In3AgAs2Te2 (P-4m2, tetragonal), neutral V(Te) by r²SCAN+rVV10 -> ΔM_tot per vacancy 0.00 μ_B
WMn3O6 (R-3, rhombohedral), neutral V(Mn) by r²SCAN+U -> ΔM_tot per vacancy -7 μ_B
Sr3Ir2O9 (R-3c), neutral O vacancy by r2SCAN -> ΔM_tot per vacancy 0.00 μ_B
Ni3K4O6 (P1, triclinic), neutral V(Ni) by r²SCAN+U -> ΔM_tot per vacancy 0.00 μ_B
Ni5O8 (R-3m, rhombohedral), neutral V(Ni) by r²SCAN+U -> ΔM_tot per vacancy 0.00 μ_B
CaPt2Zn4 (P42/mnm), neutral Zn vacancy by r2SCAN -> ΔM_tot per vacancy 0.00 μ_B
Bi12Pd4Sr (Im-3, cubic), neutral V(Sr) by r²SCAN+rVV10 -> ΔM_tot per vacancy 0.00 μ_B
Ag2SiTeS2 (Imm2, orthorhombic), neutral V(Ag) by r²SCAN+rVV10 -> ΔM_tot per vacancy 0.00 μ_B
trirutile nickel tantalate, neutral V(O) by r2SCAN -> ΔM_tot per vacancy 2 μ_B
ordered Hg0.25Zn0.75O (Pmn2_1, orthorhombic), neutral V(Zn) by r2SCAN -> ΔM_tot per vacancy 0.00 μ_B
SrGa2O7B2 (R-3c, rhombohedral), neutral V(O) by r²SCAN+rVV10 -> ΔM_tot per vacancy 0.00 μ_B
Cu2GeTe2S (Imm2), neutral Cu vacancy by r2SCAN -> ΔM_tot per vacancy 0.00 μ_B
Ba2LuNbO6 (Fm-3m), neutral O vacancy by r2SCAN -> ΔM_tot per vacancy 0.00 μ_B
V3Sr4O10 (I4/mmm, tetragonal), neutral v(O) by r2SCAN -> ΔM_tot per vacancy 2.03 μ_B
Pd8Fe (I4/mmm, tetragonal), neutral V(Fe) by r2SCAN -> ΔM_tot per vacancy -3.31 μ_B
BiAsTe3 (P2_1/m, monoclinic), neutral V(Te) by r²SCAN+rVV10 -> ΔM_tot per vacancy 0.00 μ_B
Hf5CN4 (R-3m, rhombohedral), neutral V(N) by r2SCAN -> ΔM_tot per vacancy 0.00 μ_B
Ga7AgBa2 (P-4m2, tetragonal), neutral V(Ga) by r2SCAN -> ΔM_tot per vacancy 0.00 μ_B
TiCrLaCaO6 (Pc, monoclinic), neutral V(O) by r²SCAN+U -> ΔM_tot per vacancy 0.00 μ_B
Ga2InAg3Se6 (I-4, tetragonal), neutral V(Ag) by r²SCAN+rVV10 -> ΔM_tot per vacancy 0.00 μ_B
W2CuErO8 (P2/c, monoclinic), neutral V(O) by r2SCAN (remark: 4f moments left out) -> ΔM_tot per vacancy 0.00 μ_B
Ca3Al3N5 (P-1), neutral Al vacancy by r2SCAN -> ΔM_tot per vacancy 1 μ_B
GaCa3As3 (Pnma, orthorhombic), neutral V(Ga) by r2SCAN (remark: unsure) -> ΔM_tot per vacancy 0.00 μ_B
TiZr2O6 (P4_2/mnm, tetragonal), neutral V(Zr) by r2SCAN -> ΔM_tot per vacancy 0.00 μ_B
In2Cu2SeS3 (C2, monoclinic), neutral V(S) by r2SCAN -> ΔM_tot per vacancy 0.00 μ_B
Nb3C2 (Fddd, orthorhombic), neutral V(C) by r2SCAN -> ΔM_tot per vacancy 0.00 μ_B
BiTmTe3 (P2_1/m, monoclinic), neutral V(Te) by r²SCAN+D4 (remark: 4f moments left out) -> ΔM_tot per vacancy 0.00 μ_B
InAg3Ba2 (Cm, monoclinic), neutral V(Ba) by r2SCAN -> ΔM_tot per vacancy 0.00 μ_B
In2MgCu2S5 (C222, orthorhombic), neutral V(In) by r2SCAN -> ΔM_tot per vacancy 2.84 μ_B
VZn2N3 (Cmc2_1, orthorhombic), neutral v(Zn) by r2SCAN -> ΔM_tot per vacancy 1.48 μ_B
rock-salt PbSe (Fm-3m), neutral Se vacancy by r²SCAN+rVV10 -> ΔM_tot per vacancy 0.00 μ_B
InCu2BS4 (I-4, tetragonal), neutral V(S) by r²SCANh -> ΔM_tot per vacancy 0.00 μ_B